First-principles data

Task: estimate the G0W0@ωB97X-D3(BJ)//ωB97X-D3(BJ) result for gaseous Cr(CO)6 (name: hexacarbonylchromium) (remark: not checked against measurements).
Answer: binding energy of occupied level 1, counted from the highest, with levels of like energy grouped 8.3 eV, binding energy of occupied level 2, counted from the highest, with levels of like energy grouped 14.2 eV, binding energy of occupied level 3, counted from the highest, with levels of like energy grouped 14.8 eV, binding energy of occupied level 4, counted from the highest, with levels of like energy grouped 15.8 eV, binding energy of occupied level 5, counted from the highest, with levels of like energy grouped 16.3 eV and binding energy of occupied level 6, counted from the highest, with levels of like energy grouped 17.1 eV

Q: What does r2SCAN molecular dynamics give for one impact of a neutral 25 eV Ar atom on p(2×2) asymmetric-dimer model of clean Si(100) (incident 55° off normal, on a line 0.80 Å from Si at the top and 1.31 Å from Si 1.4 Å below the top, slab at 0 K, depth measured down from the highest host atom, negative above it) (remark: one trajectory, not a mean)?
A: The increase in potential energy at t = 43.6 fs is 2.15 eV, the increase in potential energy at t = 72.8 fs is 8.04 eV, the increase in potential energy at t = 102.1 fs is 11.00 eV, the increase in potential energy at t = 131 fs is 12.61 eV, the increase in potential energy at t = 160.1 fs is 10.52 eV and the increase in potential energy at t = 201.3 fs is 8.99 eV.

Task: estimate the r2SCAN+rVV10//rev-vdW-DF2 result for (CH3)3CN adsorbed on Al-terminated Al3Ta(110) precovered with 17.2 Al per nm² (1.4 nm² cell) (remark: the same calculation in rev-vdW-DF2 missed its lab check on clean surfaces).
Answer: formation energy relative to CH4(g), NH3(g) and H2(g) 1.59 eV and change in adsorption energy relative to the clean surface (positive = weaker binding) -0.33 eV

Q: What does PBEsol give for the Au–vacancy pair (VW–AuW) in tungsten (at the lowest point of the migration energy curve) (remark: this method missed its lab check)?
A: The lowest eigenvalue of the elastic dipole tensor (positive for lattice expansion) is -13.4 eV, the middle principal value of the elastic dipole tensor Pij (positive = expands the crystal) is -8.6 eV and the largest principal value of the elastic dipole tensor (positive for lattice expansion) is -8.6 eV.

Task: estimate the rev-vdW-DF2//r2SCAN+rVV10 result for the reaction O-H* + Ga(iPr)3 → O-Ga(iPr)2* + C3H8 (first ligand exchange) on β-Ga2O3(010), hydroxylated, terminal OH 5.8 nm⁻², bridging OH 5.8 nm⁻² (A = 1.37 nm² per surface cell) (remark: r2SCAN+rVV10 missed its lab check on barriers).
Answer: barrier height referenced to the adsorbed state 0.84 eV, transition state energy with respect to the isolated reactants -0.31 eV, reverse activation barrier measured from the adsorbed final state 1.80 eV and energetic span of the reaction path, desorption included (largest rise from any state to a later one) 0.84 eV

Task: estimate the rev-vdW-DF2//r2SCAN+rVV10 result for a neutral C atom on Si's site in bare Si(001)-2×1 surface (A = 2.36 nm² per surface cell) (remark: r2SCAN+rVV10 missed its lab check).
Answer: E(layer 2) − E(layer 9) -0.23 eV

Q: What does HISS give for Al_In point defect close to the interface of amorphous Al2O3 on amorphous In3GaZn2O8 (at a depth of 2.3 Å in amorphous In3GaZn2O8 from interface 1) (remark: one site in one model; a metastable level in HSE06; involves a charge at which the stack's own anions bond to each other; the same calculation in HSE06 missed its lab check)?
A: The (+2/+1) charge transition level above the VBM of amorphous In3GaZn2O8 is 1.73 eV.

Task: estimate the r2SCAN+rVV10//rev-vdW-DF2 result for crystalline Be4(NO3)6O (molecular crystal structure, sp. gr. P3, primitive cell containing 3 f.u.) (remark: the same calculation in rev-vdW-DF2 missed its lab check on differences between like compounds).
Answer: electronic sublimation energy (no vibrational corrections) 141.0 kJ/mol and sublimation enthalpy ΔH_sub at 298 K 136.2 kJ/mol

Task: estimate the HSE06 result for Ca on Al's site in wurtzite AlN [P63mc] (charge 0, spin 1/2, about Cs symmetry, nucleus: Al with 4 N at 1.88 to 1.90 Å, 3.27 Å from the atom with the most spin).
Answer: ²⁷Al quadrupolar coupling constant 1.80 MHz, quadrupolar asymmetry parameter ηQ 0.88 and integrated spin magnetization in the atom's Voronoi volume -0.001 electrons

Task: estimate the r²SCAN result for O on F's site in CaF2 [Fm-3m] (net spin 1 μB at charge 0 and 0 μB at charge -1) (remark: the carrier changes its orbital on the way; such barriers missed their lab check, and real ones can be far lower).
Answer: classical barrier to electron trapping by the defect in charge state 0, from configuration-coordinate curves 1.12 eV, Marcus electron-capture barrier, q = 0 1.22 eV and ΔEb for h⁺ capture (Marcus), initial charge state -1 0.18 eV

Q: What does HISS give for P on O's site in wurtzite ZnO [P63mc] (net spin 0 μB at charge +1 and 1 μB at charge 0) (remark: one charge is never the lowest (negative U); a lower electronic state was found; one vibration describes it poorly; from an extrapolated curve; such values missed their lab check)?
A: The Huang–Rhys factor for lattice relaxation after the charge-state change +1 → 0, evaluated in charge state 0 is 95.

Q: What does PBEsol give for a (110) superlattice composed of the perovskites SrTiO3 and SrHfO3 (1/3 stacking of cation planes, stress-free, space group P21, pseudocubic axes a ≤ b, single domain, 0 K, fixed strain) (remark: not checked against measurements; the cell is polar, so this may be a frozen ferroelectric's response; omits the quantum motion that keeps real SrTiO3 non-polar)?
A: The average static permittivity ⟨εs⟩ is 35.1, the zero-frequency relative permittivity along the layer normal is 40.7, the total (electronic + ionic) dielectric constant along a is 38.2, the total (electronic + ionic) dielectric constant along b is 38.4 and the static k value in the c direction is 28.8.

Task: estimate the r²SCAN result for an O atom (neighbours Ga at 1.93 Å (which has 4 O), Ga at 1.95 Å (3 O), Zn at 2.01 Å (4 O), In at 2.55 Å (6 O); 3.16 Å from the defect) at interstitial H (charge -1; as H on metal; nearest metals Ga at 1.6 Å, Ga at 1.9 Å, Zn at 3.1 Å, In at 3.1 Å and Ga at 3.4 Å) in amorphous In-Ga-Zn-O (In:Ga:Zn = 2:1:2) (remark: not checked against measurements; a learned potential made the glass; usually not the lowest form at this charge; includes a lasting rearrangement of the glass; without the cell's charged background, about 0.2 eV higher per unit of positive charge; with the core hole its sign may differ).
Answer: initial-state ΔBE(O 1s) vs. the O mean in the defect-free film 0.83 eV and initial-state chemical shift of the O 1s XPS binding energy from the same atom's defect-free value 1.10 eV

Task: estimate the r²SCAN result for an O vacancy with added H near the interface of amorphous SiO2 on β-Ga2O3(-201) (1.0 Å into the β-Ga2O3 from interface 1) (remark: one site in one model; not checked against measurements).
Answer: energy required to remove the H atom to a free neutral atom at fixed defect charge +1 3.87 eV and binding energy (positive if bound) relative to a free H atom (Fermi level at the CBM of β-Ga2O3) 3.40 eV

Task: estimate the HSE06 on r2SCAN geometries result for a Ga atom (bonded to 4 O; to 5 O without the defect; 2.27 Å from the defect) at an O vacancy (charge +2; the missing O was bonded to 1 In and 3 Ga; nearest metals Ga at 1.8 Å, Ga at 2.3 Å, In at 2.8 Å, Ga at 3.2 Å and Ga at 3.5 Å) in amorphous In-Ga-O with In:Ga = 1:2 (remark: such values missed their lab check; a learned potential made the glass; the sign means little, as η is near 1).
Answer: ⁷¹Ga NMR quadrupolar coupling parameter C_Q -24.7 MHz

Task: estimate the DD-r2SCAN result for a substitutional Ta impurity at the In site (TaIn) in indium phosphide (N↑ − N↓ equivalent to 0 μB at q = +2 and 1 μB at q = +1) (remark: such values missed their lab check).
Answer: structural relaxation energy of the q = +2 state from the atomic positions of the q = +1 state 0.15 eV, Huang–Rhys factor for lattice relaxation after the charge-state change +1 → +2, evaluated in charge state +2 6.5, effective vibrational energy ħΩ of the charge +2 state along the +2/+1 configuration coordinate 21 meV, structural relaxation energy of the q = +1 state from the atomic positions of the q = +2 state 0.15 eV, Huang–Rhys factor for lattice relaxation after the charge-state change +2 → +1, evaluated in charge state +1 6.3 and effective vibrational energy ħΩ of the charge +1 state along the +2/+1 configuration coordinate 21 meV

Task: estimate the r²SCAN result for an O atom (bonded to 2 In and 2 Zn at 2.02 to 2.16 Å) in amorphous In-Zn-O with In:Zn = 5:1 (quenched, defect-free, sample ID 7) (remark: such values missed their lab check; a learned potential made the glass).
Answer: oxygen-17 quadrupolar coupling C_Q 4.34 MHz and ηQ 0.56

Q: What does RPBE//r2SCAN+rVV10 give for the ligand transfer O* + PCl3 → O-PCl2* + Cl*, which hands Cl to a top Y atom (originally bonded to 5 O) on bare (111) facet of bixbyite-structured Y2O3 (surface area of 1.94 nm² per cell) (remark: not checked against measurements; a barrierless path may exist; a lower path may exist; the ligand ends on another atom)?
A: The E(TS) − E(adsorbed state) is 0.16 eV, the TS energy relative to separated reactants is 0.25 eV, the energy barrier for the back reaction is 2.53 eV and the maximum energy climb along the reaction path, from any state to a later one is 0.25 eV.

Task: estimate the optB88-vdW//rev-vdW-DF2 result for the CH3CH(CH3)OH* → CH3C(CH3)OH* + H* step on an Ru(0001) slab with 1.9 chd per nm² already adsorbed (1.59 nm² cell, chd: 1,3-cyclohexadiene) (remark: the same calculation in rev-vdW-DF2 missed its lab check on clean surfaces' barriers; any barrier to entering the layer is left out).
Answer: apparent activation barrier, referenced to the gas-phase reactant 0.06 eV

Q: What does HISS give for interstitial C near the interface of SiO2 on Si3N4 (1.3 Å into the amorphous SiO2 from interface 2, bonded to 1 N + 1 O + 1 Si at charge +2, bonded to 1 O + 2 Si at charge -2) (remark: one site in one model; the same calculation in HSE06 missed its lab check)?
A: The (-1/-2) charge transition level above the VBM of amorphous Si3N4 is 4.40 eV.

Task: estimate the r²SCAN result for an O vacancy holding one H (charge 0; with one electron trapped on metals) in amorphous Ga-Zn-O with Ga:Zn = 2:1 (remark: not checked against measurements; a learned potential made the glass; such forms are almost never the stable ones; some sites may ionize in a larger cell; some sites aren't minima in HSE06).
Answer: second-moment width √M2 of the whole EPR spectrum from In, Ga and H hyperfine couplings (mean value for 26 sites) 102.2 mT, smallest overall electron spin resonance rms line width due to In, Ga and H hyperfine structure among 26 sites 42.4 mT, rms width of the whole ESR spectrum from In, Ga and H hyperfine splittings (largest of 26 sites) 162.3 mT and 1σ spread of ΔB_rms for the full ESR pattern from In, Ga and H hyperfine splittings (26 sites) 33.3 mT

Q: What does transition-state theory with Eckart tunneling on CCSD(T)//ωB97X-D3(BJ) give for the bimolecular gas-phase exchange SiH2F2 + BH3 → SiH3F + BH2F (remark: not checked against measurements)?
A: The base-10 logarithm of the limiting high-pressure rate constant k∞ in cm³ molecule⁻¹ s⁻¹ at 100 °C is -21.8, the base-10 logarithm of the limiting high-pressure rate constant k∞ in cm³ molecule⁻¹ s⁻¹ at 200 °C is -20.0, the base-10 logarithm of the limiting high-pressure rate constant k∞ in cm³ molecule⁻¹ s⁻¹ at 300 °C is -18.8 and the base-10 logarithm of the limiting high-pressure rate constant k∞ in cm³ molecule⁻¹ s⁻¹ at 400 °C is -17.9.

Q: What does PW6B95-D3(BJ)//ωB97X-D3(BJ) give for the gas-phase ligand exchange NiCp(NO) + Al(CH3)3 → Ni(CH3)(NO) + Al(CH3)2Cp (remark: not checked against measurements; spin-contaminated)?
A: The ΔH_rxn at 298 K is 138.0 kJ/mol.

Q: What does r2SCAN+rVV10 give for the ligand transfer F* + SiHCl(CH3)2 → H* + SiFCl(CH3)2, which hands H to a top Zn atom (originally bonded to 5 F) on ZnF2(110) (1.65 nm² cell)?
A: The bond distance of the new H–Zn bond in the final state is 1.77 angstrom.